Calculated properties

Task: estimate the DFT (r2SCAN) result for Fe5CoB2 (Pmmm).
Answer: max. atomic moment 3.00 μ_B, saturation magnetization 2.13 T, magnitude of the spin polarization at the Fermi level 9 % and ferromagnetic stabilization energy relative to the lowest competing magnetic order 21 meV per magnetic atom

Q: What does r2SCAN+rVV10 give for Y₄N₃Br (#166) (remark: the magnetic order is undecided)?
A: The max. atomic moment is 0.08 μ_B, the saturation magnetization is 0.06 T and the magnitude of the spin polarization at the Fermi level is 49 %.

Q: What does DFT (r2SCAN) give for YTa₂O₆ (#26) (remark: the magnetic order is undecided)?
A: The max. atomic moment is 0.15 μ_B, the saturation magnetization is 0.00 T, the magnitude of the spin polarization at the Fermi level is 0.00 % and the ferromagnetic stabilization energy relative to the lowest competing magnetic order is -1 meV per magnetic atom.

Q: What does DFT (r2SCAN) give for uranium trisilicide (#221)?
A: The max. atomic moment is 1.07 μ_B, the saturation magnetization is 0.00 T, the magnitude of the spin polarization at the Fermi level is 0.00 % and the ferromagnetic stabilization energy relative to the lowest competing magnetic order is -34 meV per magnetic atom.

Task: estimate the r2SCAN+U result for Cs₄FeRuO₆ (#38) (remark: the magnetic order is undecided).
Answer: max. atomic moment 3.71 μ_B, saturation magnetization 0.19 T, magnitude of the spin polarization at the Fermi level 100 % and ferromagnetic stabilization energy relative to the lowest competing magnetic order -13 meV per magnetic atom

Task: estimate the DFT (r2SCAN) result for Ti4V5MnFe14Si8 (F-43m) (remark: the magnetic order is undecided).
Answer: max. atomic moment 1.65 μ_B, saturation magnetization 0.07 T, magnitude of the spin polarization at the Fermi level 24 % and ferromagnetic stabilization energy relative to the lowest competing magnetic order -8 meV per magnetic atom

Task: estimate the DFT (r2SCAN) result for CaScGe (#62).
Answer: max. atomic moment 0.42 μ_B, saturation magnetization 0.16 T, magnitude of the spin polarization at the Fermi level 100 % and ferromagnetic stabilization energy relative to the lowest competing magnetic order 21 meV per magnetic atom

Task: estimate the DFT (r2SCAN) result for HfMo (#221) (remark: the magnetic order is undecided).
Answer: max. atomic moment 0.39 μ_B, saturation magnetization 0.18 T, magnitude of the spin polarization at the Fermi level 18 % and ferromagnetic stabilization energy relative to the lowest competing magnetic order 2.2 meV per magnetic atom

Task: estimate the r2SCAN+U result for tungsten pentoxide (#32).
Answer: max. atomic moment 0.34 μ_B, saturation magnetization 0.00 T and ferromagnetic stabilization energy relative to the lowest competing magnetic order -22 meV per magnetic atom

Task: estimate the DFT (r2SCAN) result for Ta₇Fe₁₇Al₈ (#225).
Answer: max. atomic moment 2.85 μ_B, saturation magnetization 0.09 T, magnitude of the spin polarization at the Fermi level 100 % and ferromagnetic stabilization energy relative to the lowest competing magnetic order 12 meV per magnetic atom

Task: estimate the r2SCAN+D4 result for Ti₂NTe₂ (#139) (remark: the magnetic order is undecided).
Answer: max. atomic moment 0.27 μ_B, saturation magnetization 0.08 T, magnitude of the spin polarization at the Fermi level 65 % and ferromagnetic stabilization energy relative to the lowest competing magnetic order 1 meV per magnetic atom

Task: estimate the r2SCAN+U result for FeInF₅ (#15).
Answer: max. atomic moment 3.45 μ_B, saturation magnetization 0.00 T and ferromagnetic stabilization energy relative to the lowest competing magnetic order -3 meV per magnetic atom